Q: What does r2SCAN give for an O atom (bonded to 3 Ga; 3.46 Å from the defect) at interstitial H (charge -1; as a hydroxyl; nearest metals Ga at 2.3 Å, Ga at 2.8 Å, Ga at 2.8 Å, Ga at 2.8 Å and Ga at 3.2 Å) in amorphous In-Ga oxide (In:Ga = 1:5) (remark: not checked against measurements; a learned potential made the glass; the structure isn't a minimum in HSE06; metals trap two of the electrons, and in HSE06 such forms are almost never as stable as charge +1; without the cell's charged background, about 0.2 eV higher per unit of positive charge; with the core hole its sign may differ)?
A: The initial-state ΔBE(O 1s) vs. the O mean in the defect-free film is 0.37 eV and the O 1s binding energy shift in the initial-state approximation, relative to the same atom without the defect is -0.20 eV.

Task: estimate the r2SCAN result for an O atom (bonded to 3 Ga; 2.50 Å from the defect) at an O vacancy with one H 2.1 Å away (charge -1; as H on metal; the missing O was bonded to 3 Ga; the metals nearest to the vacant site are Ga at 1.5 Å, Ga at 1.6 Å, Ga at 2.1 Å, Ga at 3.2 Å and Zn at 3.3 Å) in a-Ga-Zn-O (cation ratio Ga:Zn = 5:1) (remark: not checked against measurements; a learned potential made the glass; metals trap two of the electrons; without the cell's charged background, about 0.2 eV higher per unit of positive charge; with the core hole its sign may differ).
Answer: initial-state ΔBE(O 1s) vs. the O mean in the defect-free film -0.23 eV and O 1s binding energy shift in the initial-state approximation, relative to the same atom without the defect -0.50 eV

Q: What does r2SCAN give for an O atom (bonded to 2 In and 1 Zn; 1.73 Å from the defect) at interstitial H (charge +1; as a hydroxyl; nearest metals Zn at 2.2 Å, Zn at 2.6 Å, Ga at 2.7 Å, Ga at 2.8 Å and In at 2.9 Å) in In-Ga-Zn oxide (amorphous, 1:2:1 metal atomic ratio) (remark: not checked against measurements; a learned potential made the glass; without the cell's charged background, about 0.2 eV higher per unit of positive charge; with the core hole its sign may differ)?
A: The initial-state ΔBE(O 1s) vs. the O mean in the defect-free film is 0.03 eV and the O 1s binding energy shift in the initial-state approximation, relative to the same atom without the defect is 0.46 eV.

Task: estimate the r2SCAN result for an O atom (neighbours Zn at 1.92 Å (which has 3 O), Zn at 1.98 Å (4 O), Zn at 1.99 Å (4 O), Zn at 2.04 Å (4 O)) in a-Ga-Zn-O (cation ratio Ga:Zn = 1:2) (quenched structure 7, no defects) (remark: not checked against measurements; a learned potential made the glass).
Answer: initial-state ΔBE(O 1s) vs. the O mean in the defect-free film 0.44 eV

Task: estimate the r2SCAN result for an O atom (bonded to 2 In and 2 Ga; 2.85 Å from the defect) at interstitial H (charge -1; as H on metal; nearest metals Ga at 1.7 Å, Ga at 1.9 Å, In at 3.3 Å, Ga at 3.4 Å and Ga at 3.4 Å) in a-In-Ga-O (cation ratio In:Ga = 1:2) (remark: not checked against measurements; a learned potential made the glass; usually not the lowest form at this charge; without the cell's charged background, about 0.2 eV higher per unit of positive charge; with the core hole its sign may differ).
Answer: initial-state ΔBE(O 1s) vs. the O mean in the defect-free film -0.18 eV and O 1s binding energy shift in the initial-state approximation, relative to the same atom without the defect -0.09 eV

Task: estimate the r2SCAN result for an O atom (bonded to 1 Ga and 3 Zn; 3.09 Å from the defect) at an O vacancy (charge 0; the missing O was bonded to 1 Ga and 3 Zn; nearest metals Ga at 1.5 Å, Zn at 1.6 Å, Zn at 2.7 Å, Zn at 2.8 Å and Zn at 3.1 Å) in a-Ga-Zn-O (cation ratio Ga:Zn = 1:5) (remark: not checked against measurements; a learned potential made the glass; with the core hole its sign may differ).
Answer: initial-state ΔBE(O 1s) vs. the O mean in the defect-free film 0.07 eV and O 1s binding energy shift in the initial-state approximation, relative to the same atom without the defect -0.38 eV

Task: estimate the r2SCAN result for an O atom (bonded to 1 Ga and 2 Zn; 2.51 Å from the defect) at an O vacancy holding two H (charge 0; as two H on metals; the missing O was bonded to 2 Ga and 1 Zn; nearest metals Ga at 1.7 Å, Ga at 2.0 Å, Zn at 2.4 Å, Zn at 3.0 Å and Zn at 3.3 Å) in amorphous Ga-Zn oxide (Ga:Zn = 1:1) (remark: not checked against measurements; a learned potential made the glass; with the core hole its sign may differ).
Answer: initial-state ΔBE(O 1s) vs. the O mean in the defect-free film -0.45 eV and O 1s binding energy shift in the initial-state approximation, relative to the same atom without the defect -0.14 eV

Task: estimate the r2SCAN result for an O atom (bonded to 1 In, 1 Ga and 2 Zn; 2.76 Å from the defect) at an O vacancy holding one H (charge -1; as H on metal; the missing O was bonded to 2 In, 1 Ga and 1 Zn; nearest metals In at 1.7 Å, Ga at 1.8 Å, Zn at 2.3 Å, In at 2.5 Å and Zn at 3.8 Å) in In-Ga-Zn oxide (amorphous, 4:1:1 metal atomic ratio) (remark: not checked against measurements; a learned potential made the glass; metals trap two of the electrons, and in HSE06 such forms are almost never as stable as charge +1; without the cell's charged background, about 0.2 eV higher per unit of positive charge; with the core hole its sign may differ).
Answer: initial-state ΔBE(O 1s) vs. the O mean in the defect-free film 0.17 eV and O 1s binding energy shift in the initial-state approximation, relative to the same atom without the defect -0.09 eV

Q: What does r2SCAN give for an O atom (bonded to 3 Ga; 3.99 Å from the defect) at interstitial H (charge -1; as H on metal; nearest metals Zn at 1.7 Å, Zn at 1.7 Å, Ga at 2.5 Å, Ga at 3.1 Å and Ga at 3.3 Å) in a-Ga-Zn-O (cation ratio Ga:Zn = 2:1) (remark: not checked against measurements; a learned potential made the glass; usually not the lowest form at this charge; includes a lasting rearrangement of the glass; without the cell's charged background, about 0.2 eV higher per unit of positive charge; with the core hole its sign may differ)?
A: The initial-state ΔBE(O 1s) vs. the O mean in the defect-free film is -0.21 eV and the O 1s binding energy shift in the initial-state approximation, relative to the same atom without the defect is -0.07 eV.

Task: estimate the r2SCAN result for an O atom (bonded to 2 Ga and 1 Zn; 3.81 Å from the defect) (the higher in shift of 2 such) at an O vacancy with one H 3.8 Å away (charge -1; as H on metal; the missing O was bonded to 3 Ga; the metals nearest to the vacant site are Ga at 1.4 Å, In at 2.1 Å, Zn at 2.4 Å, Ga at 3.3 Å and Ga at 3.4 Å) in In-Ga-Zn oxide (amorphous, 1:3:2 metal atomic ratio) (remark: not checked against measurements; a learned potential made the glass; metals trap two of the electrons, and in HSE06 such forms are almost never as stable as charge +1; without the cell's charged background, about 0.2 eV higher per unit of positive charge; with the core hole its sign may differ).
Answer: initial-state ΔBE(O 1s) vs. the O mean in the defect-free film 0.18 eV and O 1s binding energy shift in the initial-state approximation, relative to the same atom without the defect 0.01 eV

Q: What does r2SCAN give for an O atom (bonded to 4 Zn; 3.87 Å from the defect) at interstitial H (charge +1; as a hydroxyl; nearest metals Zn at 2.3 Å, Zn at 2.4 Å, In at 2.6 Å, In at 2.8 Å and In at 2.9 Å) in a-In-Zn-O (cation ratio In:Zn = 1:3) (remark: not checked against measurements; a learned potential made the glass; without the cell's charged background, about 0.2 eV higher per unit of positive charge; with the core hole its sign may differ)?
A: The initial-state ΔBE(O 1s) vs. the O mean in the defect-free film is 0.28 eV and the O 1s binding energy shift in the initial-state approximation, relative to the same atom without the defect is 0.26 eV.

Q: What does r2SCAN give for an O atom (bonded to 3 In and 1 Zn; 2.76 Å from the defect) at an O vacancy holding one H (charge -1; as H on metal; the missing O was bonded to 4 In; nearest metals In at 2.0 Å, In at 2.0 Å, In at 2.5 Å, In at 2.5 Å and Zn at 3.4 Å) in In-Ga-Zn oxide (amorphous, 10:1:1 metal atomic ratio) (remark: not checked against measurements; a learned potential made the glass; it may ionize in a larger cell; metals trap two of the electrons, and in HSE06 such forms are almost never as stable as charge +1; without the cell's charged background, about 0.2 eV higher per unit of positive charge; with the core hole its sign may differ)?
A: The initial-state ΔBE(O 1s) vs. the O mean in the defect-free film is 0.05 eV and the O 1s binding energy shift in the initial-state approximation, relative to the same atom without the defect is -0.09 eV.